DFT results

r2SCAN+rVV10 gives t-ZrO2(001) with a CaS(100) overlayer an interface separation energy of 0.55 J m⁻², a minimum interfacial distance of 2.50 angstrom and a dipole-induced potential shift at the interface of -0.56 eV.